Q: What does r2SCAN+rVV10 give for the band of the bend of OH bonded to Hf and Si (mixed with the Si-O stretch of O bonded to Hf and Si; 2 modes per cell) at the reacting site after the step O-HfI3* + NH3 → O-HfI2(NH2)* + HI (earlier: HfI4 binds at O-H and loses I as HI) on α-cristobalite SiO2(101) with a single-silanol density of 4.9 nm⁻² (simulation cell of 1.6 nm²) (remark: such values missed their lab check in r2SCAN+rVV10; the product may have lower forms)?
A: The harmonic wavenumber of the band's lowest mode is 1026 cm-1, the harmonic wavenumber of the band's highest mode is 1049 cm-1, the harmonic wavenumber (as seen by a field normal to the surface) is 1047 cm-1 and the harmonic wavenumber (as seen by a field parallel to the surface) is 1027 cm-1.